| compound | case | theory | remark | result |
|---|---|---|---|---|
| aqueous Si–N bond cleavage in Si(OH)$_3$-NH$_2$ (Si3N4 cluster model) by H2O with the assistance of H$_3$PO$_4$ | 3 further explicit waters, etchant at 1 mol/L, associative path | ωB97M-V/SMD//B3LYP-D4 | this method missed its lab check | Gibbs energy of the reactant complex relative to the separated reactants (25 °C) -10.2 kJ/mol; Gibbs energy of the first transition state relative to the separated reactants (Si-O forms, 25 °C) 21.2 kJ/mol; Gibbs energy of the first intermediate relative to the separated reactants (adduct, 25 °C) 0.9 kJ/mol; Gibbs energy of the second intermediate relative to the separated reactants (adduct, 25 °C) -5.3 kJ/mol; Gibbs energy of the third transition state relative to the separated reactants (Si-N breaks, 25 °C) 3.9 kJ/mol; Gibbs energy of the product complex relative to the separated reactants (25 °C) -64.1 kJ/mol |
| Si(GeH$_3$)(SiH$_3$)$_2$-H + HO$_2$⁻ reaction (Si-H oxidation in water, cluster model of SiGe) | 3 further explicit waters, etchant at 1 mol/L, multistep oxidation | ωB97M-V/SMD//B3LYP-D4 | this method missed its lab check | Gibbs energy of the reactant complex relative to the separated reactants (25 °C) 27.7 kJ/mol; Gibbs energy of the first transition state relative to the separated reactants (Si-O forms, 25 °C) 34.1 kJ/mol; Gibbs energy of the intermediate relative to the separated reactants (adduct, 25 °C) 16.6 kJ/mol; Gibbs energy of the product complex relative to the separated reactants (25 °C) -407.4 kJ/mol |
| H$_3$O⁺-assisted cleavage of the Zr–N bond in Zr(OH)$_3$-NH$_2$ (a model cluster for the oxidized zirconium nitride surface) by HF in water | 3 further explicit waters, etchant at 1 mol/L, its parts already together, a path on which the metal first binds the new group | PBE0-D3(BJ)/SMD//B3LYP-D4 | this method missed its lab check; includes the metal's uptake of water; the metal may hold too few waters | Gibbs energy of the reactant complex relative to the separated reactants (25 °C) -140.5 kJ/mol; Gibbs energy of the first transition state relative to the separated reactants (Zr-F forms, 25 °C) -92.2 kJ/mol; Gibbs energy of the intermediate relative to the separated reactants (with the bond whole and a new group other than water on the metal, 25 °C) -163.3 kJ/mol; Gibbs energy of the second transition state relative to the separated reactants (Zr-N breaks, 25 °C) -118.9 kJ/mol; Gibbs energy of the product complex relative to the separated reactants (25 °C) -173.1 kJ/mol |
| cleavage of the Ge–O bond by H$_3$PO$_4$ in water for the GeCl$_3$-OGeH$_3$ cluster model of GeO$_2$ | 3 further explicit waters, etchant at 1 mol/L, associative path | ωB97M-V/SMD//B3LYP-D4 | this method missed its lab check | Gibbs energy of the reactant complex relative to the separated reactants (25 °C) 34.3 kJ/mol; Gibbs energy of the first transition state relative to the separated reactants (Ge-O forms, 25 °C) 41.2 kJ/mol; Gibbs energy of the first intermediate relative to the separated reactants (adduct, 25 °C) 25.4 kJ/mol; Gibbs energy of the second transition state relative to the separated reactants (2 H transfers, 25 °C) 43.9 kJ/mol; Gibbs energy of the second intermediate relative to the separated reactants (adduct, 25 °C) 42.1 kJ/mol; Gibbs energy of the third transition state relative to the separated reactants (Ge-O breaks, 25 °C) 57.8 kJ/mol |
| Si–N bond cleavage by aqueous HF$_2$⁻ in the silicon nitride cluster model Si(NH$_2$)(OH)$_2$-NH$_2$ | 3 further explicit waters, etchant at 1 mol/L, associative path | DLPNO-CCSD(T)/CBS//B3LYP-D4 plus ωB97M-V/SMD solvation | this method missed its lab check | Gibbs energy of the reactant complex relative to the separated reactants (25 °C) 11.1 kJ/mol; Gibbs energy of the first transition state relative to the separated reactants (Si-F forms, 25 °C) 44.6 kJ/mol; Gibbs energy of the first intermediate relative to the separated reactants (adduct, 25 °C) -28.1 kJ/mol; Gibbs energy of the second intermediate relative to the separated reactants (adduct, 25 °C) -38.2 kJ/mol; Gibbs energy of the second transition state relative to the separated reactants (Si-N breaks, 25 °C) -20.9 kJ/mol; Gibbs energy of the product complex relative to the separated reactants (25 °C) -60.5 kJ/mol |
| Si–O bond cleavage in SiH$_2$(OSiH$_3$)–OSiH$_3$ (hydrogen silsesquioxane cluster model) by HF with H$_3$O⁺ in aqueous solution | 3 further explicit waters, etchant at 1 mol/L, its parts already together, associative path | LC-ωPBE-D3(BJ)/SMD//B3LYP-D4 | this method missed its lab check | Gibbs energy of the reactant complex relative to the separated reactants (25 °C) 38.9 kJ/mol; Gibbs energy of the first transition state relative to the separated reactants (Si-F forms and 2 H transfers, 25 °C) 66.4 kJ/mol; Gibbs energy of the first intermediate relative to the separated reactants (adduct, 25 °C) 60.3 kJ/mol; Gibbs energy of the second intermediate relative to the separated reactants (adduct, 25 °C) 42.0 kJ/mol; Gibbs energy of the third transition state relative to the separated reactants (Si-O breaks and 3 H transfers, 25 °C) 65.7 kJ/mol; Gibbs energy of the product complex relative to the separated reactants (25 °C) 25.2 kJ/mol |
| Si–Si bond scission by aqueous HF$_2$⁻ in Si(GeH$_3$)$_2$(OH)-SiH$_3$ (SiGe cluster model) | 3 further explicit waters, etchant at 1 mol/L, associative path | ωB97M-V/SMD//B3LYP-D4 | this method missed its lab check | Gibbs energy of the reactant complex relative to the separated reactants (25 °C) 18.9 kJ/mol; Gibbs energy of the first transition state relative to the separated reactants (Si-F forms and 2 H transfers, 25 °C) 52.7 kJ/mol; Gibbs energy of the first intermediate relative to the separated reactants (adduct, 25 °C) 34.7 kJ/mol; Gibbs energy of the second transition state relative to the separated reactants (Si-Si breaks, 25 °C) 74.6 kJ/mol; Gibbs energy of the second intermediate relative to the separated reactants (with the bond broken and a new group on the center, 25 °C) 67.4 kJ/mol; Gibbs energy of the product complex relative to the separated reactants (25 °C) -98.6 kJ/mol |
| aqueous oxidation of the Si-H bond of Si(SiH3)(PH2)(OH)-H (a cluster model of silicon with phosphorus) by peracetic acid | 3 further explicit waters, etchant at 1 mol/L, multistep oxidation | ωB97M-V/SMD//B3LYP-D4 | this method missed its lab check | Gibbs energy of the reactant complex relative to the separated reactants (25 °C) 18.1 kJ/mol; Gibbs energy of the first transition state relative to the separated reactants (Si-O forms and 2 H transfers, 25 °C) 79.2 kJ/mol; Gibbs energy of the intermediate relative to the separated reactants (adduct, 25 °C) 72.7 kJ/mol; Gibbs energy of the second transition state relative to the separated reactants (H-O forms, Si-H breaks, O-O breaks and H transfer, 25 °C) 117.3 kJ/mol; Gibbs energy of the product complex relative to the separated reactants (25 °C) -424.9 kJ/mol |